First-principles data

[PET-MAD-S 1.6 (machine-learned potential)] Cs2TiWCl6 [P-3m1, No. 164]: elastic stiffness constant C44 = 20.82 GPa, ν (Hill average) = 0.247, polycrystalline P-wave velocity = 3.078 km/s, shear sound speed (polycrystalline) = 1.784 km/s, θ_D from elastic constants = 197.4 K